Computed values

With r2SCAN, we obtain for a neutral Ir vacancy in Ti2Ir2In (space group P4/mbm) (40-atom cell, from the pure elements) a defect formation energy of 2.40 eV.
With PBEsol, we obtain for neutral Au on the Sc site (Au_Sc) in AuPdSc2 (space group P4/mmm, #123) (32-atom cell, from the pure elements) a defect formation energy of 0.39 eV.